Computed values

crystal & theory & remark & activation enthalpy at 298 K (from separated reactants, doublet path) [kJ/mol] \\
\hline
gas-phase abstraction reaction of SiH$_3$N(CH$_3$)$_2$ with CF$_3$ to give SiH$_3$N(CH$_2$)(CH$_3$) and CHF$_3$ & ωB97M-V//ωB97X-D3(BJ) & this method missed its lab check on activation energies & 13.5 \\
gas-phase abstraction reaction of Ga(C$_2$H$_5$)$_3$ with CH$_3$ to give Ga(CH$_3$CH)(C$_2$H$_5$)$_2$ and CH$_4$ & PW6B95-D3(BJ)//ωB97X-D3(BJ) & the same calculation in ωB97M-V missed its lab check on activation energies & 27.5 \\